Ge(100)-(2×1) with H-saturated dimers (1 H on each dimer Ge), recoil ejection of Ge from the surface, outward kick perpendicular to the surface on the Ge atom (4 Ge-Ge surface bonds, 2.72 Å below the top atom), 1.28 nm² supercell at 0 K, one trajectory after 10.96 eV recoil by r2SCAN molecular dynamics => restoring force on Ge at 9.8 fs 4.35 eV/Å, restoring force on Ge at 21.07 fs 3.76 eV/Å, restoring force on Ge at 33.42 fs 1.61 eV/Å, restoring force on Ge at 46.62 fs 1.22 eV/Å, restoring force on Ge at 59.82 fs 1.47 eV/Å, restoring force on Ge at 73.02 fs 1.69 eV/Å